DFT results

Ag1 Ga2 S5 Sb1, two-dimensional (2D) nanosheet | DFT-PBEsol | computed E$_{LUMO}$ − E$_{HOMO}$ 0.000 eV
Ca1 La2 N1 Sn1 (No. 10), P$_{N}$ center, 1/6 substitution | MACE-MPA-0 (machine-learned potential) | substitution energy 1.06 eV
O4 Se1 Sr1(001) surface (No. 88), film thickness 6.1 Å | GW (G0W0 from r2SCAN) | computed lowest direct band-gap energy E$_{dir}$ 7.827 eV
Sc3 Se2 Si1 (No. 15), neutral V$_{Sc}$ center (site 2 of 2), 36-site supercell, all Δμ = 0 relative to the elemental phases | DFT-r2SCAN (remark: doubtful) | defect formation energy 2.85 eV
D024 TiPd3 (P63/mmc), Co substituting for Pd (site 1 of 2), 1 in 36 | DFT-HSE06 | electronic density of states near the Fermi level (within about 0.4 eV) 0.189 states/eV per atom
HfO2 (P42/nmc), (101) surface, 8.8 Å film | DFT (LDA) | CBM depth below vacuum 2.99 eV; vs lab value: HfO2 (phase not stated): electron affinity 2.5 eV
Ca4 Mg1 Sr1(110) surface (No. 123), film thickness 8.5 Å | r2SCAN+SOC | E$_{vac}$ − E$_{F}$ 2.80 eV
YAuSi (P-6m2), neutral Au vacancy, 36-atom cell, from the pure elements | DFT-HSE06 (remark: doubtful: it includes the strain energy of another functional's geometry) | defect formation energy 2.34 eV
Au3 Ba2 Pd1 Zn4 (No. 115), Ga$_{Au}$ center (4-fold site), 1/12 substitution | DFT-HSE06 (remark: doubtful: it includes the strain energy of another functional's geometry) | substitution energy 0.57 eV
Al2 Mn1 Ni1 (No. 123) | DFT-HSE06 | computed bandgap energy 0.00 eV
Cd1 Hg1 Te4 Zn2 (No. 160), Mg$_{Zn}$ center (site 2 of 2), 1/8 substitution | DFT (LDA) (remark: doubtful: it includes the strain energy of another functional's geometry) | substitution energy -0.80 eV
C1 K1 N1 O1 (No. 160), Si$_{N}$ center, 1/16 substitution | DFT-r2SCAN (remark: doubtful: it includes the strain energy of another functional's geometry) | substitution energy 4.39 eV
Ba6 Ni1 Pt1 (No. 163), Pd$_{Pt}$ center, 1/4 substitution | DFT (LDA) (remark: doubtful: it includes the strain energy of another functional's geometry) | substitution energy 0.72 eV
Cd2SiO4 (Fddd) | r2SCAN+D3(BJ)-ATM (remark: doubtful: it includes the strain energy of another functional's geometry) | formation energy per atom -2.10 eV/atom
Br1 Ca2 Cl1 Fe2 O4 (No. 8) | DFT-r2SCAN | total magnetic moment per atom 1.00 μB/atom
As2 Ge2 Te5 (No. 164), In$_{Te}$ center (next to 3 As), 1/20 substitution | LAK (remark: doubtful: it includes the strain energy of another functional's geometry) | substitution energy -0.42 eV